[r2SCAN] Na3Pu2SnS6 (C2/m): m(Pu) = 4.43 μB
[r2SCAN] Cr3Na4NiSe8 (R-3m): m(Ni) = -0.89 μB, m(Cr) = 2.92 μB
[r²SCAN+U] BaCl6U (R-3): m(U) = 1.89 μB
[r²SCAN+rVV10] MnSe4Te (P2/m): m(Mn) = 3.43 μB, m(Te) = 0.03 μB